{"formula": "ligand dissociation over Si-terminated NiSi2(111) (*Ni(CH3N(CH3)CHCH(CH3)O) → *Ni + *CH3N(CH3)CHCH(CH3)O)", "xc": "rev-vdW-DF2", "TS Ni···N distance (bond cleavage) [Å]": 3.14, "magnitude of the TS imaginary frequency with the slab atoms held fixed [cm^-1]": 244, "net charge on the adsorbate at the saddle point (Bader partitioning) [e]": -1.50, "zero-point energy correction to the forward activation energy [eV]": -0.07}